First-principles data

Formula	Symmetry	Method	States at the Fermi level [per eV per atom]
AgAu2	I41/amd, tetragonal	r2SCAN	0.27
PdAgAu	C2/m, monoclinic	r2SCAN	0.30